Calculated properties

SrSnS2 (space group P21/m), (100) surface, 8.4 Å film
functional: DFT-r2SCAN
electron affinity: 3.0 eV

MgZn2S3 (space group Cmc21), (100) surface, 17.4 Å film
functional: DFT-HSE06
electron affinity: 3.2 eV

cesium ruthenium oxide (Cs$_{4}$RuO$_{4}$) (space group I4/m, No. 87), (001)-oriented surface, 8.8 Å thick
functional: DFT-PBEsol
remark: not the ground state
electron affinity: 1.7 eV

Ca2MgO3 (space group Immm), (001) surface, 14.6 Å film
functional: DFT (LDA)
electron affinity: 1.5 eV

(11$\bar{2}$0)-oriented Sr$_{2}$AsCl surface (space group R$\bar{3}$m, No. 166), 11.1 Å thick
functional: DFT-HSE06
electron affinity: 2.4 eV

Ga2Se5 (space group C2/m), sheet, 2 layers
functional: r2SCAN+D4
electron affinity: 3.9 eV

sodium platinum iodide (Na$_{2}$PtI$_{6}$) (space group R$\bar{3}$, No. 148), sheet, 2-layer
functional: rev-vdW-DF2
electron affinity: 5.1 eV

(010)-oriented WSb$_{2}$S surface (space group C2/m, No. 12), 4.8 Å thick
functional: DFT (LDA)
electron affinity: 4.0 eV

Cs3ClBr2 (space group P-3m1), (10-10) surface, 4.3 Å film
functional: HISS
electron affinity: 1.3 eV

zirconium disulfide (ZrS$_{2}$), vanadium-for-zirconium substitution in a sheet, doped with 6.25% vanadium
functional: DFT-HSE06
remark: doubtful
electron affinity: 5.6 eV

indium sulfide (In$_{2}$S$_{3}$), point defect $\mathrm{As_{S}}$ (site 3 of 3) in a sheet, substituted fraction x = 1/12
functional: DFT-HSE06
remark: doubtful
electron affinity: 5.1 eV

MoSTe (space group Imm2, No. 44), sheet, thickness 1 layer
functional: DFT (LDA)
electron affinity: 4.3 eV

lanthanum copper indium oxide (LaCu$_{2}$InO$_{4}$) (space group P$\bar{3}$m1, No. 164), (11$\bar{2}$0)-oriented surface, 9.0 Å thick
functional: HSE12s+SOC
electron affinity: 2.8 eV

Na3BiO4 (space group P2/c), (110) surface, 8.5 Å film
functional: DFT-PBEsol
remark: doubtful: the cell's symmetry or starting geometry may have kept it from a lower structure
electron affinity: 4.2 eV

(010)-oriented Al$_{5}$As$_{3}$Sb$_{2}$ surface (space group Cm, No. 8), 4.2 Å thick
functional: MS0
electron affinity: 3.6 eV

germanium dioxide (GeO$_{2}$) (space group Pnma, No. 62), (100)-oriented surface, 4.8 Å thick
functional: DFT-PBEsol
electron affinity: 4.8 eV

(010)-oriented Al$_{2}$In$_{3}$As$_{4}$Sb surface (space group Imm2, No. 44), 6.4 Å thick
functional: r2SCAN+D3(BJ)
electron affinity: 4.7 eV

(11$\bar{2}$0)-oriented BaGeOsO$_{6}$ surface (space group P312, No. 149), 7.7 Å thick
functional: DFT-HSE06
electron affinity: 4.5 eV

indium aluminum arsenide (In$_{5}$AlAs$_{6}$) (space group P31m, No. 157), (10$\bar{1}$0)-oriented surface, 19.1 Å thick
functional: r2SCAN+D3(BJ)
electron affinity: 4.1 eV

(100)-oriented RbCsH$_{2}$Cl$_{4}$ surface (space group I422, No. 97), 14.3 Å thick
functional: DFT-PBEsol
electron affinity: 1.7 eV

potassium palladium sulfide (K$_{2}$PdS$_{2}$) (space group Pbam, No. 55), (100)-oriented surface, 13.6 Å thick
functional: EV93
electron affinity: 2.6 eV

BaPbHgO2Br2 (space group Cm), (010) surface, 4.1 Å film
functional: DFT-HSE06
electron affinity: 2.3 eV

rubidium potassium sulfide (RbKS) (space group Pnma, No. 62), (110)-oriented surface, 10.6 Å thick
functional: DFT (LDA)
electron affinity: 1.1 eV

Sn$_{3}$TeSe$_{8}$, sheet
functional: vdW-DF2
electron affinity: 5.9 eV

(110)-oriented PdRb$_{2}$F$_{3}$Br surface (space group Amm2, No. 38), 7.2 Å thick
functional: r2SCAN+rVV10
remark: doubtful: the cells may differ in a second way, such as a distortion that only some of them made, so their differences needn't come from the stated change
electron affinity: 3.2 eV

MgAc2O4 (space group I4/mmm), (100) surface, 9.8 Å film
functional: HISS
electron affinity: 1.3 eV

bismuth telluride (BiTe$_{2}$) (space group C2/m, No. 12), sheet, 3-layer
functional: rVV10
electron affinity: 4.2 eV

GaPbIO6 (space group P312), (11-20) surface, 7.8 Å film
functional: optPBE-vdW
electron affinity: 5.2 eV

ceria (CeO$_{2}$), (111)-oriented surface, 9.3 Å thick
functional: mTASK
electron affinity: 3.6 eV
experiment: CeO2 (Fm-3m): electron affinity = 4 eV (from conduction band minimum versus vacuum)

scandium silver fluoride (ScAgF$_{4}$) (space group P2$_{1}$/c, No. 14), (010)-oriented surface, 10.3 Å thick
functional: DFT (LDA)
electron affinity: 4.5 eV

(010)-oriented CdSbO$_{2}$Cl surface (space group P2$_{1}$/m, No. 11), 8.0 Å thick
functional: HISS+SOC
electron affinity: 2.9 eV

CsIBr2 (space group R-3m), (11-20) surface, 6.4 Å film
functional: rev-vdW-DF2
electron affinity: 4.3 eV